Simulation summary

| Crystal | Space group | Theory | Result |
|---|---|---|---|
| ScCoGa2 | Cmcm | DFT-r2SCAN | field gradient Vzz (Sc) -3.14 ×10²¹ V/m²; field gradient's asymmetry (Sc) 0.55; quadrupole coupling size (Sc) 16.7 MHz; highest NQR line (Sc) 3.47 MHz; field gradient Vzz (Co) 1.83 ×10²¹ V/m²; field gradient's asymmetry (Co) 0.91 |
| Ba2Au4In3Sb | P-4m2 | DFT-r2SCAN | field gradient Vzz (Ba) -1.84 ×10²¹ V/m²; field gradient's asymmetry (Ba) 0.40; quadrupole coupling size (Ba) 10.5 MHz; highest NQR line (Ba) 5.39 MHz; field gradient Vzz (Sb) -15.3 ×10²¹ V/m²; field gradient's asymmetry (Sb) 0.00 |